r²SCAN+rVV10 predicts that LiGaO2(100) covered by Zn(0001) has an interfacial distance of 2.19 angstrom.
r2SCAN predicts that In on β-Ga2O3(-201) has an areal energy density of the interface of 0.74 J/m^2.
r2SCAN gives Mo3Os on Si(111) an areal energy density of the interface of 0.31 J/m^2.
r2SCAN predicts that a-HfO2 with a crystalline AgRe overlayer (remark: a learned potential made the glass) has an electrode work function (WF) after interface cleavage of 4.590 eV and an unrelaxed work of adhesion of 1.577 J/m^2.